{"formula": "CoInIrS4", "sg": "P4122", "xc": "r2SCAN+rVV10", "energy of formation [eV/atom]": -0.55}
{"formula": "MnFeHfN3", "sg": "P63mc", "xc": "DFT (r2SCAN)", "largest atomic moment [μB]": 3.52, "magnetisation [T]": 0.00}
{"formula": "LiInGe₂", "sg": "P6₃/mmc, No. 194", "xc": "DFT (r2SCAN)", "density [g/cm³]": 4.99, "cohesive energy [eV/atom]": 3.02, "states at Fermi level [per eV per atom]": 0.294}
{"formula": "NdTi₅Sb", "sg": "P2₁/m, No. 11", "xc": "DFT (r2SCAN)", "energy of formation [eV/atom]": -0.35}
{"formula": "Si₃BN₅", "sg": "P6₃/mmc, No. 194", "xc": "DFT (r2SCAN)", "net moment [μB/atom]": 0.00}
{"formula": "Nb₅Co₄Ge", "sg": "C2/m, No. 12", "xc": "DFT (r2SCAN)", "remark": "the magnetic order is undecided", "largest atomic moment [μB]": 1.82, "magnetisation [T]": 0.71, "size of the spin polarisation at Fermi level [%]": 34}
{"formula": "NiSiBO4", "sg": "I-4", "case": "u: 6.0, double counting: following, bands: r2scan, kelvin: 600", "xc": "r2SCAN+DMFT at 600 K with U = 6 eV", "magnetic ions' share of the states at the poorer edge of the gap by DMFT, taken as 0 if there is no gap or a wide band sets it [%]": 92}
{"formula": "MgAl₄V₃O₄(BO₃)₄", "sg": "Pm, No. 6", "xc": "r2SCAN+U", "density [g/cm³]": 3.79, "energy above competing phases [meV/atom]": 34}
{"formula": "In2RuO6", "sg": "I-42m", "xc": "DFT (r2SCAN)", "net moment [μB/atom]": 0.00}
{"formula": "Ni₅N (310) surface", "sg": "I4/m, No. 87", "case": "spin polarisation off", "xc": "DFT (r2SCAN)", "work function [eV]": 4.86}
{"formula": "Cu2Sn2O5", "sg": "P1", "xc": "r2SCAN+rVV10", "density [g/cm³]": 7.11, "energy above competing phases [meV/atom]": 66, "cohesive energy [eV/atom]": 4.69}
{"formula": "Al2O2(CO3)", "sg": "P21/c", "xc": "r2SCAN+rVV10", "density [g/cm³]": 2.99, "energy above competing phases [meV/atom]": 35, "cohesive energy [eV/atom]": 6.27}
{"formula": "Cu₂CdSnTe₃Se", "sg": "Cm, No. 8", "xc": "r2SCAN+rVV10", "net moment [μB/atom]": 0.00}
{"formula": "Cs₄CuSb₃", "sg": "P2₁, No. 4", "xc": "hybrid DFT (HSE06)", "calculated band gap [eV]": 0.92}
{"formula": "Mn₂MoGe", "sg": "I4/mmm, No. 139", "case": "double counting: fixed, bands: pbesol, kelvin: 600", "xc": "PBEsol+DMFT at 600 K with a fixed double counting", "magnetic ions' share of the states at the poorer edge of the gap by DMFT, taken as 0 if there is no gap or a wide band sets it [%]": 0.00}
{"formula": "CoAl₃O₄F₄", "sg": "Pmm2, No. 25", "xc": "r2SCAN+U+rVV10", "density [g/cm³]": 3.97, "energy above competing phases [meV/atom]": 118}
{"formula": "TeO₂ (011) surface", "sg": "P2₁/m, No. 11", "xc": "r2SCAN+D4", "surface energy [J/m2]": 0.27}
{"formula": "CoNi₅Si₃", "sg": "Pnma, No. 62", "xc": "DFT (r2SCAN)", "remark": "the magnetic order is undecided", "largest atomic moment [μB]": 0.97, "magnetisation [T]": 0.00, "size of the spin polarisation at Fermi level [%]": 0.00, "lead of parallel spins over the best other order [meV per magnetic atom]": -1}
{"formula": "rocksalt VN", "xc": "DFT (r2SCAN)", "net moment [μB/atom]": 0.00}
{"formula": "Ag₂GaBO₄", "sg": "P1̄, No. 2", "xc": "DFT (r2SCAN)", "net moment [μB/atom]": 0.00}
{"formula": "Sr2MoOS3", "sg": "Pca21", "xc": "DFT (r2SCAN)", "net moment [μB/atom]": 0.00}
{"formula": "NiTeO4", "sg": "I41md", "xc": "r2SCAN+U", "bulk modulus [GPa]": 175}
{"formula": "Lu₂CoRu₃ (011̄5) surface", "sg": "R3̄m, No. 166", "xc": "DFT (r2SCAN)", "surface energy [J/m2]": 2.17}
{"formula": "W2ReOs2C", "sg": "P-6m2", "xc": "DFT (r2SCAN)", "shear modulus [GPa]": 223, "Young's modulus [GPa]": 561}